compound	symmetry	method	surface energy γ [J m⁻²]
Ir1 La3 Pt1(100) slab	C2/m, #12	r²SCAN	0.79